Calculated properties

Calculations on interstitial H near the orthorhombic Hf0.5Zr0.5O2(100)/amorphous SiO2 interface (host a-SiO2, depth from interface 2: 2.7 Å, bonded neighbors: 1 O at q = +1, 1 Si and 1 Zr at q = -1) with TASK (remark: one site in one model; its depth differs with its charge; the same calculation in HSE06 missed its lab check) yield a (+1/-1) charge transition level above the VBM of orthorhombic Hf0.5Zr0.5O2 of 4.09 eV.
Calculations on the (30-32)[1-210] symmetric tilt grain boundary in hcp Ti with r2SCAN (remark: not checked against measurements; r2SCAN puts another bulk phase lower; may depend on the cell's size) yield a work of separation W_sep to relaxed, clean crystal surfaces of 3.43 J m⁻².
With r2SCAN with HSE06 band edges, we obtain for a Hf substitutional on Ge (Hf_Ge) in zincblende GeSi [F-43m] a single stable charge state of the dopant of 0.00 e.
With a mean-field microkinetic model on optB88-vdW//rev-vdW-DF2 (worse than guessing on published processes), we obtain for thermal ALD of Rh on Rh(111) from [RhCl(CO)2]2, then O2 (doses: 10 Pa for 2 s then 100 Pa for 10 s, with 5 s purges) (remark: this model missed its lab check; the model has no sink for the precursor's carbon, so any that stays limits growth; near this end, growth may be false, as it's under a layer whose volatility is assumed) an ALD window start temperature (temperature scan 50 to 400 °C) of 225 °C.